First-principles data

crystal & symmetry & system & theory & remark & result \\
\hline
aluminum & Fm3̄m, no. 225 & under uniaxial strain perpendicular to (111), in-plane lattice parameters fixed & DFT-r2SCAN & not checked against measurements; approximate; only a few wavevectors were tested & true stress at the first instability (by a soft phonon) 12.4 GPa; engineering tensile strain at the first instability 17.5 % \\
titanium disilicide & Fddd, no. 70 & C54, lattice parameters b < a < c, pure shear stress on (001) in the [010] direction & DFT-r2SCAN & not checked against measurements; approximate; only a few wavevectors were tested & true stress at the first instability (an elastic one) 21.4 GPa; engineering shear strain at the first instability 22.1 % \\
titanium nitride & Fm3̄m, no. 225 & relaxed (110)[11̄0] shear, constant hydrostatic P = 4 GPa, stress and strain measured from the pressurized state & DFT-r2SCAN & not checked against measurements; approximate; only a few wavevectors were tested & true stress at the first instability (by a soft phonon) 28.3 GPa; engineering shear strain at the first instability 12.9 % \\
tantalum nitride & P6̄m2, no. 187 & WC structure, strained along the (0001) normal, in-plane lattice vectors fixed & DFT-r2SCAN & not checked against measurements; approximate; only a few wavevectors were tested & true stress at the first instability (by a soft phonon) 84.4 GPa; engineering tensile strain at the first instability 14.6 % \\
Mo & Im-3m & in compression along [111], other stresses relaxed & DFT-r2SCAN & not checked against measurements; approximate; only a few wavevectors were tested & true stress at the first instability (by a soft phonon) 48.4 GPa; engineering compressive strain at the first instability 10.6 % \\